DFT results

Σ3 (111)[1-10] symmetric tilt CSL boundary in CsCl-type RhAl with Al substituted by Ge, 1 solute atom per 0.61 nm² / RPBE (remark: not checked against measurements) / solute binding energy at the most stable site relative to a substitutional site in bulk RhAl, negative if bound -0.75 eV